First-principles data

[HSE06 + SOC] InxGa1−xSb (x = 0.3125)/HgxMg1−xSe (x = 0.0625) heterostructure on InAs(110): hole barrier from the first layer into the second = 2.341 eV, calculated first layer's gap = 0.415 eV, calculated second layer's gap = 2.733 eV
[HSE06 + SOC] Ge/ZnS0.75Te0.25 on GaAs(110): hole barrier from the first layer into the second = 1.342 eV, calculated first layer's gap = 0.711 eV, calculated second layer's gap = 2.095 eV
[HSE06 + SOC] AlxGa1−xN (x = 0.75)/AlN heterostructure on AlN(10−10) (remark: this method failed a lab check: barrier for holes): hole barrier from the first layer into the second = 0.251 eV
[a dielectric-dependent hybrid + SOC] SrZrxSn1−xO3 (x = 0.5)/Sr0.5Pb0.5Hf0.75Ti0.25O3 heterostructure on KTaO3(001): hole barrier from the first layer into the second = -1.539 eV, calculated first layer's gap = 6.806 eV, calculated second layer's gap = 3.700 eV